Computed values

Formula & Space group & Method & Result \\
\hline
orthorhombic Ca-Al-Sn compound Ca$_4$Al$_3$Sn & Pmm2 & r2SCAN & nearest neighbours (Al–Al) 2.63 Å; nearest neighbours (Al–Sn) 2.76 Å; nearest neighbours (Ca–Al) 3.26 Å; nearest neighbours (Ca–Sn) 3.28 Å \\
orthorhombic La-Rh-Pd compound La$_2$RhPd$_2$ & Amm2 & r2SCAN & nearest neighbours (Rh–Pd) 2.72 Å; nearest neighbours (La–Rh) 2.85 Å; nearest neighbours (La–Pd) 3.00 Å \\
hexagonal NpF$_3$ (neptunium fluoride) & P6$_3$/mmc & r2SCAN+U & nearest neighbours (Np–F) 2.39 Å \\
monoclinic SrCa$_3$Ru$_4$O$_{12}$ (strontium calcium ruthenium oxide) & Pm & r2SCAN & nearest neighbours (Ru–O) 1.97 Å; nearest neighbours (Ca–O) 2.32 Å; nearest neighbours (Sr–O) 2.42 Å \\